Zr2As in I4/mmm, +1% uniaxial strain along [001] | DFT (r2SCAN) (remark: without LO-TO splitting) | ω_max(Γ) 283 cm^-1
Al2Te5 in I4/m | DFT (PBEsol) | ε(0) 21.5
InGa3S4Te2 in P1 | PET-OMat-S (machine-learned potential) | bulk modulus B0 23 GPa
ZnN6 in P21/c, +1.5% uniaxial strain along [010], other dimensions held | r²SCAN+D3(BJ) (remark: without LO-TO splitting) | ω_max(Γ) 2279 cm^-1